DFT results

Fe2Ga4Al (P4/mbm); r2SCAN meta-GGA; calculated density: 6.84 g/cm³; energy relative to the most stable decomposition products: 79 meV per atom; energy of cohesion: 3.53 eV atom⁻¹; density of states at the Fermi energy: 0.31 per eV per atom